First-principles data

formula	case	theory	remark	transition level above valence band of 4H-SiC (0/-2) [eV]
V_C near the interface of SiO2 on the 4H polytype of SiC, (11-20) face	d = 0.8 Å into 4H-SiC (interface 2), bonds to 1 O + 3 Si	r2SCAN	one site in one model; one charge is only metastable; the defect moves or rebonds away from this site; includes a wider rearrangement of the stack; the same calculation in HSE06 missed its lab check	3.28